We ran PBEsol on cubic VMo (Pm-3m) and found that its elastic constant C44 is 53.06 GPa, its Poisson's ratio (Hill average) is 0.360, its longitudinal speed of sound in a polycrystal is 6.288 km/s, its transverse speed of sound in a polycrystal is 2.944 km/s and its elastic Debye temperature is 409.8 K.
We ran Stillinger-Weber (force field) on rhombohedral Hg4CdSeTe4 (R3m) and found that its shear modulus (Hill average) is 16.14 GPa, its Young's modulus (Hill average) is 43.14 GPa, its elastic constant C11 is 67.89 GPa, its elastic constant C12 is 33.54 GPa, its elastic constant C13 is 30.84 GPa and its elastic constant C33 is 69.66 GPa.
We ran r²SCAN on tetragonal Zn3InO4 (I-42m) and found that its resistivity from phonons at 300 K (in the basal plane) is 38.81 μΩ cm, its resistivity from phonons at 300 K (along c) is 46.21 μΩ cm, its electron-phonon coupling constant λ is 0.430 and its electrons' mean free path at 300 K is 7.278 nm.
We ran LDA on monoclinic Li2GeSeTe (P21/m) (remark: doubtful: it includes the strain energy of another functional's geometry) and found that its energy of formation is -0.7 eV/atom.
When rhombohedral MoRu3Si4 (R3) is calculated with r²SCAN, the energy of formation is -0.5 eV/atom.
We ran HSE06 on monoclinic Ag2MgSiS3Se (Cm) and found that its volume is 23 Å³/atom.
We ran PBEsol on rhombohedral W4Nb3 (R-3m) and found that its elastic constant C33 is 364.7 GPa, its elastic constant C44 is 118.2 GPa, its Poisson's ratio (Hill average) is 0.323, its longitudinal speed of sound in a polycrystal is 5.197 km/s, its transverse speed of sound in a polycrystal is 2.656 km/s and its elastic Debye temperature is 348.9 K.
We ran HSE06 on orthorhombic Ti5Ag (Cmmm) and found that its density of states within about 0.2 eV of the Fermi level is 0.812 states/eV per atom.
When In6P5Sb (C222) is calculated with PBEsol, the shear modulus (Hill average) is 29.52 GPa, the Young's modulus (Hill average) is 76.35 GPa, the Poisson's ratio (Hill average) is 0.293, the Vickers hardness (empirical estimate) is 4.458 GPa and the longitudinal speed of sound in a polycrystal is 4.495 km/s.
We ran HSE06 on tetragonal Sr2CaMg3 (P4/mmm) and found that its theoretical band gap is 0.0 eV.
We ran HSE06 on trigonal MoAlGe (P3212) and found that its density of states within about 0.2 eV of the Fermi level is 0.472 states/eV per atom.
We ran HISS on orthorhombic GaIn4P2As3 (Imm2) (biaxial ε_∥ = +1%, (001) plane) and found that its theoretical smallest direct gap is 1.240 eV, its energy relative to the unstrained cell is 1.678 meV/atom and its mean in-plane stress, positive in tension is 1.030 GPa.
When cubic TiCr3N4 (Pm-3m) is calculated with MACE-MPA-0 (machine-learned potential) (remark: not the ground state), the volume is 9 Å³/atom.
We ran Tersoff (force field) on zinc-blende beryllia ((110) in-plane biaxial strain of +2%, no out-of-plane cell relaxation) and found that its energy relative to the unstrained cell is 9.711 meV/atom and its mean in-plane stress, positive in tension is 10.07 GPa.
We ran HSE06 on VIr3 (P63/mmc) and found that its theoretical band gap is 0.0 eV.
When cubic HfPtSi (F-43m) (-1% uniaxial deformation along [001]) is calculated with LDA, the theoretical band gap is 1.3 eV.